Computed values

Compound  Space group  Case  Functional  Remark  Result
La₆CO₅  C2/m  neutral lanthanum vacancy (V_La) (site 2 of 2), 36-atom supercell, referenced to the pure elements  r2SCAN+rVV10  doubtful: it includes the strain energy of another functional's geometry  formation energy 2.58 eV
Mo₂S₃Te  Pmm2  bismuth-for-molybdenum substitution (Bi_Mo) (site 4 of 4), substitution level 1/8  optB88-vdW  doubtful: it includes the strain energy of another functional's geometry  substitution energy 4.92 eV
TiSnS4  P-3m1  neutral S vacancy (site 4 of 4), 36-atom cell  r2SCAN+D3(BJ)  -  calculated gap between filled and empty levels 0.000 eV
SrH₄N₂(1 1 0) surface  I4₁/amd  9.6 Å thick film  LDA  doubtful: it includes the strain energy of another functional's geometry  surface energy 0.48 J/m²
Si₄C₃Sn  R3m  -  PET-OMat-S (machine-learned potential)  without LO-TO splitting  highest zone-center phonon frequency 787 cm⁻¹
Al  P31m  Hg substituting for Al (site 1 of 4), 1 in 54  MVS  -  density of states within about 0.4 eV of the Fermi level 0.406 states/eV per atom
Ni₆Sc₂Si  -  (0001)-cut slab, approximately 11 Å thick, indexed in the unit cell of the ordered structure  HSE06  -  calculated band gap 0.00 eV
Zn₆Pd₃La₂  P6̄2m  -  PET-OMat-S (machine-learned potential)  -  lowest optical phonon at the zone centre (negative if imaginary) 67.43 cm⁻¹
NiGeO₃(0001) surface  R3̄  18.2 Å thick film  r2SCAN+rVV10  -  net magnetic moment 0.40 μB per atom
BiCaO₂Cl(1 1 0) surface  P2₁/m  10.2 Å thick film  HSE06  -  electron affinity 2.66 eV
Sn₂Ru  I4/mcm  germanium-for-tin substitution (Ge_Sn), 25% Ge doping  PBEsol+DMFT  -  largest lasting moment of a d shell in the paramagnet 0.101 μB; largest instantaneous moment of a d shell 1.461 μB
Fe₄As₃PSe₄  P1  -  HSE06  -  volume 15.1 Å³ per atom